{"formula": "V_O + S near the interface of a-Al2O3 on a-InGaZnO4", "case": "1.5 angstroms inside the InGaZnO4 (amorphous) from interface 1", "xc": "HISS", "remark": "one site in one model; the carrier is trapped on other atoms nearby; not checked against measurements", "dissociation energy for release of a free S atom, defect charge q = +1 in both initial and final states [eV]": 3.32, "dissociation energy for release of a free S atom, defect charge q = 0 in both initial and final states [eV]": 4.90, "detachment energy of sulfur as a free atom when the Fermi level lies at the conduction band edge of amorphous InGaZnO4 [eV]": 4.90}
{"formula": "an O vacancy with added S near the interface of amorphous Al2O3 on amorphous InGa3Zn2O8", "case": "0.3 Å into the amorphous InGa3Zn2O8 from interface 1", "xc": "HSE06 hybrid DFT", "remark": "one site in one model; includes a wider rearrangement of the stack; a lower structure may be missing; not checked against measurements", "dissociation energy for release of a free S atom, defect charge q = +2 in both initial and final states [eV]": 1.18, "detachment energy of sulfur as a free atom when the Fermi level lies at the conduction band edge of amorphous InGa3Zn2O8 [eV]": 3.44}
{"formula": "V_O + S near the interface of a-SiO2 on a-InGaZnO4", "case": "1.2 angstroms inside the InGaZnO4 (amorphous) from interface 2", "xc": "HSE06 hybrid DFT", "remark": "one site in one model; includes a wider rearrangement of the stack; a lower structure may be missing; not checked against measurements", "E_bind of S (isolated-atom reference, positive = stable against loss of the atom), E_F at the amorphous InGaZnO4 VBM [eV]": 0.46, "energy required to remove the S atom to a free atom, with the Fermi level at midgap of amorphous InGaZnO4 [eV]": 3.09}
{"formula": "an O vacancy with added S near the interface of amorphous HfO2 on amorphous InGaZn4O7", "case": "0.6 Å into the amorphous InGaZn4O7 from interface 1", "xc": "HISS", "remark": "one site in one model; a nearby site is lower; a lower state of another sort isn't counted; includes a wider rearrangement of the stack; a lower structure may be missing; not checked against measurements", "dissociation energy for release of a free S atom, defect charge q = +2 in both initial and final states [eV]": 2.75, "E_bind of S (isolated-atom reference, positive = stable against loss of the atom), E_F at the amorphous InGaZn4O7 VBM [eV]": 7.89, "energy required to remove the S atom to a free atom, with the Fermi level at midgap of amorphous InGaZn4O7 [eV]": 4.50, "detachment energy of sulfur as a free atom when the Fermi level lies at the conduction band edge of amorphous InGaZn4O7 [eV]": 4.47}